At the transition-state theory on r2SCAN+rVV10 level, the reaction C2F3O2* + H2 → CF3COOH + H* at a full inhibitor layer of CF3COOH (bound by CF3COOH + OH* → C2O2F3* + H2O; 0.7 per nm²) on model SiOCH: methylated a-SiO2, 2.8 Si-CH3 nm⁻², 1.4 OH nm⁻² (supercell area 1.45 nm², p_gas = 10 Pa) (remark: this method missed its lab check on layers' densities and losses; one patch of a glass that a learned potential made; the slab may have a lower form) shows an Arrhenius activation energy of the reaction from the adsorbed state at 250 °C of 1.81 eV, a log10(A / s⁻¹) for the reaction from the adsorbed state at 250 °C of 9.1, a log10 of the rate constant from the adsorbed state in s⁻¹ at 250 °C of -8.4, a log10 of the reverse rate constant in s⁻¹ at 250 °C of 2.8 and a log10 of the reactive sticking coefficient at 250 °C of -20.5. According to r2SCAN+rVV10, the Ag_n cluster (n = 2) on a clean wurtzite ZnO(10-10) slab (most favorable lying-down configuration) has a r_min(Ag-Ag) within the cluster of 2.63 angstrom, a distance to the nearest surface O atom of 2.33 angstrom, a cluster charge by Bader (QTAIM) partitioning of 0.29 e, a net spin magnetisation of the cluster by Hirshfeld partitioning of 0.0 μB and an adhesion energy relative to the free cluster frozen in its supported geometry (positive = bound) of 2.52 eV.